When ML GeSe (structure type: SnS) (at +4% biaxial strain, in a form that is relaxed from a start with the two planes slid opposite ways, and the metals close together between the chalcogens, on the polar form's lattice) is calculated with DFT (PBEsol) (remark: not checked against measurements; the gap closes, so it's sensitive to the k-mesh), the relative energy E_rel with the polar configuration as reference is 114.41 meV per 4-atom cell. We ran DFT-LDA on an SnS-type monolayer of SnTe (in a form that is relaxed from a start with the two planes slid opposite ways, and the metals close together between the chalcogens, on the polar form's lattice) (remark: not checked against measurements; it has no polar well) and found that its relative energy E_rel with the polar configuration as reference is 257.55 meV per 4-atom cell. We ran DFT-LDA on SnS-type Janus monolayer PbGeTe2 having Ge–Te atoms on the top face and Pb–Te atoms on the bottom face (zigzag-polarized form, at the polar phase's lattice) (remark: not checked against measurements) and found that its relative energy E_rel with the polar configuration as reference is 24.93 meV per 4-atom cell. We ran r²SCAN+rVV10 on monolayer SiGeSeTe in the SnS structure (Si, Se above, Ge, Te below) (in a form with the cell's two metals shifted opposite ways, on the polar form's lattice) (remark: not checked against measurements; the gap closes away from the polar form, so it's sensitive to the k-mesh) and found that its relative energy E_rel with the polar configuration as reference is 239.98 meV per 4-atom cell. When SnS-type Janus monolayer PbSnSe2 having Sn–Se atoms on the top face and Pb–Se atoms on the bottom face (with no polar displacement, on the polar form's lattice) is calculated with HSE06 on r²SCAN+rVV10 geometries (remark: not checked against measurements), the relative energy E_rel with the polar configuration as reference is 20.49 meV per 4-atom cell.